DFT results

crystal; space group; case; theory; avg. NN distance rNN [Å]; minimum distance from Ge to its nearest neighbors [Å]; longest center-to-vertex distance in the Ge coordination polyhedron [Å]
Ge2Si3; R3m; +3% biaxial strain in the (0001) plane, other dimensions held; DFT-PBEsol; 2.409; 2.421; 2.477